- tetragonal ordered In0.75Ga0.25N in P-4m2, substitutional B impurity at the Ga site, 1 of 8 replaced: HSE12s calculated widest DOS gap near the Fermi level E_F 1.040 eV, calculated energy separation between the highest filled and lowest empty states 1.040 eV
- orthorhombic HfSiW in Pnma, substitutional Cr impurity at the W site, 1 of 8 replaced: DFT (PBEsol) density of states N(E) averaged over approximately E_F ± 0.4 eV 0.442 states/eV per atom